DFT results

compound, system, functional, remark, result
gas-phase dissociative ionization e⁻ + dmbd → CH3C(CH2)CCH2 + CH3⁺ + 2 e⁻, "parent molecule: 2,3-dimethyl-1,3-butadiene", r²SCAN-D4//ωB97X-D3(BJ), -, thermochemical threshold energy at 0 K 13.57 eV
ferroelectric o-phase (Pca21) ZrO2 (001) layer between two grounded W (110) contacts, "monodomain film of 8 cation layers, body-centered cubic tungsten strained to match it, abrupt interfaces, cubic fluorite as the nonpolar reference", LDA on r²SCAN+rVV10 geometries, the same calculation in r2SCAN+rVV10 missed its lab check; includes any change in the interface's bonding, change in the electron barrier on polarization switching (pointing away from the electrode minus toward it) -0.10 eV
amorphous In-Ga-Zn-O (In:Ga:Zn = 2:1:3), "O atom (bonded to 1 In, 1 Ga and 2 Zn; 2.58 Å from the defect) at interstitial H (charge -1; as H on metal; nearest metals Zn at 1.6 Å, Zn at 1.9 Å, Zn at 2.8 Å, Zn at 3.0 Å and In at 3.1 Å)", LAK on r²SCAN geometries, such values missed their lab check; a learned potential made the glass; the structure isn't a minimum in HSE06; usually not the lowest form at this charge, quadrupole coupling C_Q of ¹⁷O 2.36 MHz
gas-phase dissociative ionization e⁻ + In(CH2tBu)Cl2 → In(CH2tBu)Cl + Cl⁺ + 2 e⁻, -, B2GP-PLYP-D3(BJ)//ωB97X-D3(BJ), not checked against measurements, thermochemical threshold energy at 0 K 16.78 eV